First-principles data

Task: estimate the r2SCAN+SOC result for AlCu4Ga5Sc2 [Cmmm, orthorhombic] (remark: doubtful: the cell and its end members may not have kept one structure).
Answer: mixing energy relative to ScCu2Al3 and ScCu2Ga3 in the P6/mmm structure -8.433 meV per atom